ordered Sn0.5Ge0.5Se0.5Te0.5 in #160, neutral v_Te, supercell of 28 atoms; DFT (PBEsol); average outward displacement of the defect's nearest neighbors: 0.057 Å; maximum change in position of a host atom: 0.362 Å
Ga2NbSbO8 in #8, neutral v_O (site 8 of 8), supercell of 36 atoms; DFT (PBEsol); average outward displacement of the defect's nearest neighbors: -0.073 Å; maximum change in position of a host atom: 0.285 Å
iron in #139, neutral v_Fe, supercell of 32 atoms; DFT (PBE); average outward displacement of the defect's nearest neighbors: -0.017 Å; maximum change in position of a host atom: 0.039 Å
intermetallic RhPtAl2 in #123, neutral Al_Pt, biaxially strained by -2.25% in the (001) plane, cell of 32 atoms; DFT (PBEsol); average outward displacement of the defect's nearest neighbors: 0.065 Å; maximum change in position of a host atom: 0.201 Å
TlBiSeTe in R3m, neutral Bi vacancy, 28-atom cell; DFT-LDA; average outward displacement of the defect's nearest neighbors: 0.091 Å; maximum change in position of a host atom: 0.200 Å
scandium aluminum nitride Sc2AlN3 in #164, neutral Sc_Al, supercell of 24 atoms; DFT (PBEsol); average outward displacement of the defect's nearest neighbors: 0.063 Å; maximum change in position of a host atom: 0.065 Å
HfTiSi4 in Amm2, neutral Si vacancy (next to 2 Hf, 6 Si and 2 Ti), under -2.4% of biaxial strain in the (010) plane (on the ordered crystal's own axes), 30-atom cell; DFT (PBE); average outward displacement of the defect's nearest neighbors: -0.025 Å; maximum change in position of a host atom: 0.082 Å
ordered Hf0.5Zr0.5SiO4 in #119, neutral Hf_Si (site 2 of 2), supercell of 36 atoms; DFT (PBEsol); average outward displacement of the defect's nearest neighbors: 0.232 Å; maximum change in position of a host atom: 0.255 Å
In3Ga4As7 in Cm, neutral Ga-on-In antisite (site 2 of 3), 42-atom cell; DFT (PBE); average outward displacement of the defect's nearest neighbors: -0.135 Å; maximum change in position of a host atom: 0.155 Å
NaBiSeTe in R3m, neutral Bi-on-Te antisite, 28-atom cell; DFT (PBE); average outward displacement of the defect's nearest neighbors: 0.038 Å; maximum change in position of a host atom: 0.151 Å
Sn5GeSi4 in Cm, neutral Si vacancy (next to 3 Ge and 1 Sn), 30-atom cell; DFT (PBEsol); average outward displacement of the defect's nearest neighbors: -0.453 Å; maximum change in position of a host atom: 1.941 Å
L-SbOF in Pnma, neutral F vacancy, 24-atom cell; PBE+D3(BJ); average outward displacement of the defect's nearest neighbors: -0.366 Å; maximum change in position of a host atom: 0.369 Å
antimony telluride in #166, neutral v_Te (3-fold site), biaxially strained by -1% in the (0001) plane, cell of 35 atoms; PBE+D3(BJ); average outward displacement of the defect's nearest neighbors: -0.205 Å; maximum change in position of a host atom: 0.221 Å
indium gallium aluminum arsenide InGaAlAs3 in #44, neutral v_As (next to 2 Al and 2 In), supercell of 30 atoms; DFT (PBEsol); average outward displacement of the defect's nearest neighbors: -0.277 Å; maximum change in position of a host atom: 0.571 Å
lead tin selenide Pb2SnSe3 in #10, neutral v_Se (site 4 of 4), supercell of 24 atoms; DFT (PBEsol); average outward displacement of the defect's nearest neighbors: -0.071 Å; maximum change in position of a host atom: 0.116 Å
ordered Cd0.5Zn0.5Te in #156, neutral v_Te (next to 1 Cd and 3 Zn), supercell of 36 atoms; DFT (r2SCAN); average outward displacement of the defect's nearest neighbors: -0.182 Å; maximum change in position of a host atom: 1.831 Å
ordered Ti2Ta0.5Nb0.5Ru3 in #107, neutral Ta_Ru (next to 2 Nb and 6 Ti), supercell of 24 atoms; DFT (PBE); average outward displacement of the defect's nearest neighbors: 0.008 Å; maximum change in position of a host atom: 0.031 Å
Al2NP in #160, neutral v_Al (3-fold site), supercell of 28 atoms; DFT (PBEsol); average outward displacement of the defect's nearest neighbors: 0.484 Å; maximum change in position of a host atom: 0.493 Å
ordered Sb2S1.5Se1.5 in #6, neutral v_Se (site 2 of 6), supercell of 40 atoms; PBE+D3(BJ); average outward displacement of the defect's nearest neighbors: -0.119 Å; maximum change in position of a host atom: 0.368 Å
platinum nickel sulfide PtNiS2 in #160, neutral v_Pt, supercell of 28 atoms; rev-vdW-DF2; average outward displacement of the defect's nearest neighbors: -0.201 Å; maximum change in position of a host atom: 1.431 Å
GeSi4C5 in R3m, neutral Si vacancy (site 3 of 4), 40-atom cell; DFT (PBE); average outward displacement of the defect's nearest neighbors: 0.255 Å; maximum change in position of a host atom: 0.323 Å
intermetallic CaHfCd6 in #123, neutral v_Hf, supercell of 32 atoms; DFT (PBEsol); average outward displacement of the defect's nearest neighbors: -0.040 Å; maximum change in position of a host atom: 0.057 Å
SnGe3Si8 in #156, neutral v_Si (site 5 of 8), supercell of 36 atoms; DFT (PBEsol); average outward displacement of the defect's nearest neighbors: -0.382 Å; maximum change in position of a host atom: 0.565 Å
ordered AlAs0.5Sb0.5 in #115, neutral v_Sb, supercell of 32 atoms; DFT (PBEsol); average outward displacement of the defect's nearest neighbors: -0.468 Å; maximum change in position of a host atom: 0.655 Å
InAlP2 in P-4m2, neutral In-on-Al antisite, 32-atom cell; DFT (r2SCAN); average outward displacement of the defect's nearest neighbors: 0.138 Å; maximum change in position of a host atom: 0.141 Å
ordered Al0.5Ga0.5As in #8, neutral v_Al (site 2 of 2), supercell of 32 atoms; DFT-LDA; average outward displacement of the defect's nearest neighbors: -0.229 Å; maximum change in position of a host atom: 0.287 Å
lanthanum gadolinium oxide LaGd3O6 in #6, neutral v_Gd (site 2 of 3), supercell of 30 atoms; DFT (PBE); average outward displacement of the defect's nearest neighbors: 0.270 Å; maximum change in position of a host atom: 0.466 Å
Pb3GeSi3C5 in #156, neutral Ge_Pb (site 2 of 3), supercell of 36 atoms; DFT (PBE); average outward displacement of the defect's nearest neighbors: -0.224 Å; maximum change in position of a host atom: 0.276 Å
δ-TiCu, neutral v_Ti, supercell of 32 atoms; DFT (r2SCAN); average outward displacement of the defect's nearest neighbors: -0.051 Å; maximum change in position of a host atom: 0.209 Å
rocksalt potassium chloride, neutral v_K, supercell of 32 atoms; DFT (PBE); average outward displacement of the defect's nearest neighbors: 0.127 Å; maximum change in position of a host atom: 0.127 Å
gallium aluminum nitride Ga5AlN6 in #157, neutral v_N (site 1 of 3), supercell of 36 atoms; DFT (PBE); average outward displacement of the defect's nearest neighbors: -0.052 Å; maximum change in position of a host atom: 0.083 Å
Pb3Si2C in I-4m2, neutral Si vacancy, 30-atom cell; DFT (r2SCAN); average outward displacement of the defect's nearest neighbors: -0.348 Å; maximum change in position of a host atom: 0.424 Å